{"compound": "AsBi₃Te₆", "space_group": "R3m, rhombohedral", "system": "Te vacancy, 3a site (0, 0, 0.7), most favorable growth conditions for the defect", "method": "r²SCAN+rVV10 with HSE06 band edges", "remark": "further charges may be stable", "formation energy with Fermi level at valence band top (charge +2) [eV]": 0.41, "formation energy with Fermi level at valence band top (charge 0) [eV]": 1.39}
{"compound": "RbPaS3", "space_group": "Pm-3m", "system": "Rb vacancy", "method": "r²SCAN+rVV10 with HSE06 band edges", "remark": "further charges may be stable", "transition level above valence band (+1/-1) [eV]": 0.03, "transition level below conduction band (+1/-1) [eV]": 2.10}
{"compound": "aluminum nitride", "space_group": "P4₂/mnm, tetragonal", "system": "Eu-for-Al substitution", "method": "r²SCAN with HSE06 band edges", "zero phonon line (hole capture at charge -1) [eV]": 3.51, "relaxation energy (hole capture at charge -1) [eV]": 0.69, "mean phonon energy (hole capture at charge -1) [meV]": 74, "lower bound on the Huang Rhys factor (hole capture at charge -1)": 9.3, "classical barrier to nonradiative capture (hole capture at charge -1) [eV]": 2.91, "emission peak if radiative (hole capture at charge -1) [eV]": 2.83}
{"compound": "SbScTe₃", "space_group": "Pnma, orthorhombic", "system": "F-for-Te substitution, direct coordinates 0.49 0.25 0.62, Wyckoff symbol 4c", "method": "r²SCAN+rVV10 with HSE06 band edges", "transition level above valence band (+1/-1) [eV]": 0.81, "transition level below conduction band (+1/-1) [eV]": 0.35}
{"compound": "trirutile-type lithium hexafluorogermanate", "system": "F vacancy, 4f (0.28, 0.28, 0), growth limit minimizing the defect's ΔHf", "method": "r²SCAN with HSE06 band edges", "formation energy with Fermi level in mid gap [eV]": 0.65}
{"compound": "PrOI", "space_group": "P4/nmm", "method": "HSE06", "remark": "4f levels left out", "calculated layer band gap [eV]": 4.86}
{"compound": "Cu2ZnSnSe3S", "space_group": "P1", "system": "Al on Sn's site", "method": "r²SCAN with HSE06 band edges", "transition level above valence band (0/-1) [eV]": 0.03, "transition level below conduction band (0/-1) [eV]": 0.87}
{"compound": "GaN₄PZn₂", "space_group": "I4̄, tetragonal", "system": "Li-for-Zn substitution, 2c site at fractional coordinates (0, 0.5, 0.25), chemical potentials from the compound's predicted decomposition products", "method": "r²SCAN with HSE06 band edges", "remark": "further charges may be stable", "formation energy with Fermi level at valence band top (charge 0) [eV]": 2.21, "formation energy with Fermi level at valence band top (charge -1) [eV]": 2.75}
{"compound": "GeSi₇Ti₈", "space_group": "P1̄, triclinic", "system": "(11̄1) surface, top layer GeSi₃, then 4 Ti", "method": "r²SCAN", "surface energy [J/m2]": 1.51}
{"compound": "Cd₂Mg₂SeTe₃", "space_group": "C2, monoclinic", "system": "(111̄) surface, top layer MgCdTeSe, then Mg, from the bulk band edges", "method": "r²SCAN+rVV10", "electron affinity [eV]": 3.75}
{"compound": "O₆SnSrTe", "space_group": "P312, trigonal", "system": "(112̄2) surface, top layer O, then O", "method": "r²SCAN", "filled surface states above valence top [eV]": 0.88, "empty surface states below conduction bottom [eV]": 0.13, "tensile surface stress averaged over directions [N/m]": 0.5}
{"compound": "CsSe₃Te", "space_group": "P2₁/c, monoclinic", "system": "As-for-Se substitution, 4e (0.45, 0.2, 0.58), under optimal growth conditions for forming this defect", "method": "r²SCAN+rVV10 with HSE06 band edges", "remark": "further charges may be stable", "formation energy with Fermi level at valence band top (charge +1) [eV]": 0.96, "formation energy with Fermi level at valence band top (charge 0) [eV]": 0.92, "formation energy with Fermi level at valence band top (charge -1) [eV]": 1.20}
{"compound": "ε-Ag₃Sn", "system": "(100) surface, top layer Ag₃Sn, then Ag₃Sn", "method": "r²SCAN", "outer atoms move out from slab middle (Ag) [Å]": 0.01, "outer atoms move out from slab middle (Sn) [Å]": 0.15}
{"compound": "BaO₈P₂Si", "space_group": "C2/m, monoclinic", "system": "Ba vacancy, in the growth limit that most favours this defect", "method": "r²SCAN with HSE06 band edges", "formation energy with Fermi level in mid gap [eV]": -0.68}
{"compound": "NaCl-type yttrium monophosphide", "system": "(110) surface, top layer YP, then YP", "method": "r²SCAN", "surface energy [J/m2]": 1.61}
{"compound": "CHf₂N₄", "space_group": "P3̄m1, trigonal", "system": "interstitial Hf", "method": "r²SCAN with HSE06 band edges", "transition level above valence band (-1/-2) [eV]": 3.08, "transition level below conduction band (-1/-2) [eV]": 0.47, "transition level above valence band (-2/-3) [eV]": 3.47, "transition level below conduction band (-2/-3) [eV]": 0.07}